{"compound": "AlSn", "space_group": "Pm-3m", "method": "r²SCAN", "remark": "doubtful: it includes the strain energy of another functional's geometry", "E − E(C2/m) [meV/atom]": 112.5}